Computed values

crystal & symmetry & method & remark & enthalpy of formation [eV/atom] \\
\hline
tetragonal VZrHf2N4 & P4mm & HSE06 & not the ground state; doubtful & -1.71 \\